{"formula": "wurtzite GaN", "case": "nearest-neighbor Ca_Ga–P_N pair, charge 0, spin 1/2, about C3v symmetry, nucleus: Ga with 4 N at 1.96 to 1.97 Å, 3.06 Å from the atom with the most spin", "xc": "PBEsol on HSE06 geometries", "remark": "the isotropic part lacks core polarization", "isotropic ⁶⁹Ga hyperfine coupling a [MHz]": -1.53, "axial ⁶⁹Ga hyperfine coupling b (A∥ = a + 2b) [MHz]": 0.48}
{"formula": "beta-Ga2O3", "case": "nearest-neighbor S_O–V_O pair, charge +1, spin 1/2, on the O site with 3 Ga at a mean 1.91 Å and the O site with 3 Ga at a mean 1.91 Å, about C1 symmetry, nucleus: Ga with 5 O at 1.90 to 2.05 Å, 3.43 Å from the atom with the most spin", "xc": "DD-PBE0 on HSE06 geometries", "remark": "this charge is never the stable one; the isotropic part lacks core polarization", "isotropic ⁶⁹Ga hyperfine coupling a [MHz]": 203, "axial ⁶⁹Ga hyperfine coupling b (A∥ = a + 2b) [MHz]": 13.2}